Calculated properties

Task: estimate the DFT (r2SCAN) result for a (010) slab of orthorhombic ZnGa2GeN4 (space group Pmn2_1).
Answer: surface energy σ 1.82 J/m²

Task: estimate the DFT (r2SCAN) result for monoclinic Ni6Zn5Al (space group P2/m).
Answer: mass density 8.43 g cm⁻³, energy above the convex hull of competing phases 0 meV/atom, cohesive energy per atom 3.56 eV atom⁻¹ and total density of states (TDOS) at EF 0.29 per eV per atom

Q: What does the study of a defect (r2SCAN, against HSE06's band edges) give for a Cu_i center in orthorhombic yttrium tungstate?
A: The defect formation energy at mid-gap under the most favorable growth conditions is 0.86 eV and the formation energy of the interstitial with the Fermi level at midgap, referenced to the pure element is 0.63 eV.

Task: estimate the DFT (r2SCAN) result for tetragonal In2SeS2 (space group I4_1md).
Answer: ε_elec from r2SCAN 4.66

Q: What does RPBE give for a (001) slab of orthorhombic La2FeSn4 (space group Amm2) (remark: on the second side of (001), next to Fe, La and Sn)?
A: The RPBE energy of N2 fragments coadsorbed on neighboring sites is 0.28 eV.

Task: estimate the DFT (r2SCAN) result for tetragonal Pr24Mg7Ti (space group P4/mmm).
Answer: formation enthalpy 0.01 eV atom⁻¹

Q: What does DFT (r2SCAN) give for tetragonal Ta4GaSi (space group P4/nbm)?
A: The magnetic moment is 0.00 μB/atom.

Task: estimate the DFT (r2SCAN) result for orthorhombic Ti3InO (space group Cmcm).
Answer: formation enthalpy -1.28 eV atom⁻¹